DFT results

HSE06@PBE run on HfZrS2Se2, nanosheet, biaxially strained in plane by +2% finished: ionization potential = 6.49 eV
r2SCAN run on Cr2I2ClBr3, sheet (remark: doubtful) finished: ionization potential = 6.75 eV
PBEsol run on MoTe4Br, nanosheet, uniaxial strain ε_yy = +1%, y in-plane and ⊥ shortest lattice vector finished: ionization potential = 4.97 eV
LDA run on ordered Sn0.5Ge0.5Te, nanosheet finished: ionization potential = 4.75 eV
PBEsol run on ordered Cd0.5Zn0.5F2, nanosheet, uniaxial ε = +2.4% along the shortest lattice translation finished: ionization potential = 8.73 eV
PBE+D3 run on dibismuth tritelluride, nanosheet finished: ionization potential = 5.44 eV
PBEsol run on W2MoS5Se, sheet, +1% uniaxial strain along a shortest lattice vector, other dimensions held (remark: doubtful) finished: ionization potential = 5.84 eV
HSE06 run on stannous selenide, nanosheet (remark: doubtful: the k-points may have missed a band edge, or a crossing of bands) finished: ionization potential = 4.36 eV
HSE06@PBE run on MoS2, sheet finished: ionization potential = 6.06 eV
HSE06 run on WSSe, nanosheet, uniaxial ε = +1.5% along the shortest lattice translation (remark: doubtful) finished: ionization potential = 5.45 eV
r2SCAN run on SnSSe, nanosheet, biaxially strained in plane by +2.4% (remark: doubtful) finished: ionization potential = 6.65 eV
r2SCAN run on ordered InSe0.5S0.5, nanosheet (remark: doubtful) finished: ionization potential = 6.47 eV